DFT results

At the a mean-field microkinetic model on optB88-vdW//rev-vdW-DF2 (worse than guessing on published processes) level, thermal ALD of Rh on Rh(111) using RhH(PF₃)₄ and N₂H₄ (doses: 10 Pa for 2 s then 100 Pa for 10 s, with 5 s purges) (remark: this model missed its lab check; unlimited, CVD-like growth from an endless supply of gas, with solid Rh2P favoured; the precursor alone deposits more if its residues can form a compound) shows a net Rh deposition per ALD cycle at 200 °C of 36 atoms/nm².